First-principles data

[rev-vdW-DF2] WCl₅ on an otherwise clean Co(0001) surface, coverage 1.19 per nm², intact: length of the shortest adsorbate-to-surface W-Co bond = 2.37 Å